First-principles data

formula  symmetry  functional  result
orthorhombic nickel orthovanadate (Ni₃V₂O₈)  Cmce, no. 64  PBEsol+U  clamped-ion dielectric permittivity ε(∞) 5.17; ionic contribution to the dielectric constant 4.85; refractive index 2.27; optical birefringence 0.028; R (below Eg) 0.151; electronic polarisability 19.3 Å³ per formula unit
BaSb2B2O7  R32  DFT-HSE06  clamped-ion dielectric permittivity ε(∞) 3.79; refractive index 1.95; optical birefringence 0.245; R (below Eg) 0.103; electronic polarisability 19.1 Å³ per formula unit
rhombohedral ZnGe(SO₄)₃  R3c, no. 161  DFT-HSE06  clamped-ion dielectric permittivity ε(∞) 2.59; refractive index 1.61; optical birefringence 0.010; R (below Eg) 0.054; electronic polarisability 17.5 Å³ per formula unit
cubic TiRuTe  F-43m, no. 216  DFT-r2SCAN  clamped-ion dielectric permittivity ε(∞) 17.2; ionic contribution to the dielectric constant 12.1; refractive index 4.15; optical birefringence 0.000; R (below Eg) 0.374; electronic polarisability 11.4 Å³ per formula unit
monoclinic Sr₂Bi₂O₂Te₃  C2/m, no. 12  DFT-HSE06  clamped-ion dielectric permittivity ε(∞) 11.2; refractive index 3.34; optical birefringence 1.517; R (below Eg) 0.291; electronic polarisability 46.3 Å³ per formula unit
tetragonal MgNbVO₆  P4₂nm, no. 102  DFT-HSE06  clamped-ion dielectric permittivity ε(∞) 6.20; refractive index 2.49; optical birefringence 0.041; R (below Eg) 0.182; electronic polarisability 14.5 Å³ per formula unit
tetragonal Ca₄As₂S  I-42d, no. 122  DFT-r2SCAN  clamped-ion dielectric permittivity ε(∞) 7.20; ionic contribution to the dielectric constant 12.2; refractive index 2.68; optical birefringence 0.031; R (below Eg) 0.209; electronic polarisability 27.7 Å³ per formula unit
Cs2Pt3USe6  Fmmm  r²SCAN+rVV10 and PBEsol+U  clamped-ion dielectric permittivity ε(∞) 7.61; ionic contribution to the dielectric constant 5.44; refractive index 2.76; optical birefringence 0.721; R (below Eg) 0.219; electronic polarisability 56.6 Å³ per formula unit
ZnMnSe2  P3m1  r²SCAN and PBEsol+U  clamped-ion dielectric permittivity ε(∞) 6.65; ionic contribution to the dielectric constant 2.81; refractive index 2.58; optical birefringence 0.000; R (below Eg) 0.195; electronic polarisability 14.9 Å³ per formula unit
triclinic AlW₃O₈  P-1, no. 2  DFT-HSE06  clamped-ion dielectric permittivity ε(∞) 7.83; refractive index 2.80; optical birefringence 0.327; R (below Eg) 0.224; electronic polarisability 21.3 Å³ per formula unit
trigonal CaTaNbO₆  P-31c, no. 163  DFT-HSE06  clamped-ion dielectric permittivity ε(∞) 3.92; refractive index 1.98; optical birefringence 0.338; R (below Eg) 0.108; electronic polarisability 14.1 Å³ per formula unit
rhombohedral Mg₂AlVO₆  R3, no. 146  DFT-HSE06  clamped-ion dielectric permittivity ε(∞) 4.42; refractive index 2.10; optical birefringence 0.019; R (below Eg) 0.126; electronic polarisability 12.0 Å³ per formula unit